DFT results

Within RPBE, V_O near the interface of SiO₂ on Si₀.₇₅Ge₀.₂₅(001), Si₀.₇₅Ge₀.₂₅ lattice-matched in plane to Si (5.7 Å into the amorphous SiO2 from interface 1, total charge 0, reaction: Si-Si + HCl → Si-Cl + H-Si) (remark: one path at one site in one model; an end point may not be fully relaxed; may include a change elsewhere in the stack; the reactants have a lower arrangement; not checked against measurements) is found to have a relative energy of the initial state (zero: separated neutral site and HCl gas molecule) of 0.76 eV.
Within RPBE, an O-vacancy defect near the SiO₂/Si(001) interface, structure 2 (1.4 Å into the Si from interface 1, total charge 0, reaction: Si-Si + HCl → Si-Cl + H-Si) (remark: one path at one site in one model; may include a change elsewhere in the stack; not checked against measurements) is found to have a relative energy of the initial state (zero: separated neutral site and HCl gas molecule) of 0.53 eV, an energy at the top of the minimum-energy path relative to the unreacted neutral site and isolated HCl of 2.03 eV and a formation energy of the final state from the neutral site and gas-phase HCl of 0.73 eV.